1. hexagonal MgCdZnTe$_3$ (P6$_3$mc, No. 186): PET-OMAD-S (machine-learned potential) V/N 31.8 A^3/atom
2. HgZnTe2 (R3m): LDA formation enthalpy -0.24 eV/atom
3. defect chalcopyrite zinc indium selenide: LDA Voigt–Reuss–Hill shear modulus 20.85 GPa, E$_{Hill}$ 53.13 GPa, elastic stiffness constant C$_{11}$ 55.82 GPa, elastic stiffness constant C$_{12}$ 33.10 GPa, elastic stiffness constant C$_{13}$ 29.69 GPa, elastic stiffness constant C$_{33}$ 55.83 GPa
4. ilmenite-type MgSnO3 (R-3), (0001) surface, 4.7 Å film: PBE+D3(BJ) CBM depth below vacuum 2.46 eV
5. PbSiGe2 (P3m1), neutral Pb vacancy (next to 3 Ge and 1 Si), 32-atom cell, from the pure elements: PBEsol (remark: doubtful) formation energy 0.60 eV
6. B2 LiAg: r2SCAN maximum phonon frequency at Γ (simulation cell) 342.4 1/cm
7. manganese aluminum boride MAB phase(100) slab, slab thickness = 7.2 Å: PBEsol average distance from each atom to its closest neighbor 1.997 Å, distance between the top and bottom atomic planes of the slab 5.853 Å, shortest interatomic contact 1.748 Å
8. rhombohedral NbSSe (R3m, No. 160), sheet, 1 ML: rev-vdW-DF2 DOS within ~0.2 eV of E$_F$ 0.940 states/eV per atom
9. monoclinic Bi$_3$SbS$_2$Te$_3$Se (Cm, No. 8): r2SCAN+rVV10 formation enthalpy -0.31 eV/atom
10. TiMoN (I-4m2), (100) surface, 6.4 Å film: PBE E$_{vac}$ − E$_F$ 3.84 eV
11. orthorhombic ZrMo$_2$N$_3$(010) slab (Cmc2$_1$, No. 36), slab thickness = 22.5 Å: r2SCAN DOS within ~0.2 eV of E$_F$ 0.350 states/eV per atom
12. monoclinic HfTiGe$_2$Si$_2$ (C2, No. 5): PET-OMat-S (machine-learned potential) formation enthalpy -0.43 eV/atom
13. mercury telluride (HgTe), (110) film, approximately 12 Å thick: HSE06@PBE calculated direct gap E$_g$,dir 0.987 eV
14. tetragonal LiAgF$_2$ (I$\bar{4}$2d, No. 122), Cd substituting for Li (Cd$_\text{Li}$), 1 out of 8: MACE-MPA-0 (machine-learned potential) substitution energy 2.44 eV
15. rhombohedral lithium gallium selenide (LiGaSe$_2$) (R3m, No. 160), (11$\bar{2}$0)-oriented surface, slab thickness = 16.2 Å: PET-OMAD-S+D3(BJ) (machine-learned potential) surface energy σ 0.47 J/m2
16. orthorhombic SnSeS (Imma, No. 74): LDA (remark: doubtful: it includes the strain energy of another functional's geometry) formation enthalpy -0.38 eV/atom